First-principles data

With r2SCAN ΔSCF on r2SCAN+rVV10 geometries, we obtain for a surface Mo atom (bonded to H and 10 Mo, and to Si of the adsorbate; level with the adsorbate-free surface's top heavy atom; one of 2 alike) beside reacted SiH2(NEt2)2 (split into C8H21N2Si (on Mo) and H (on Mo)) on pristine Mo(110) (surface concentration Γ = 0.65 nm⁻²) (remark: its lab check passed, but had no case like this; other products may be lower) an EB(Mo 3d5/2) (EF = 0, calibrated to one experimental line) of 227.57 eV, a molybdenum 3d5/2 core-electron binding energy shift (ΔCEBE) from the same level in the substrate of -0.32 eV, a Mo 3d5/2 initial-state shift vs. the substrate line of -0.28 eV and a Mo 3d5/2 final-state shift vs. the substrate line of -0.04 eV.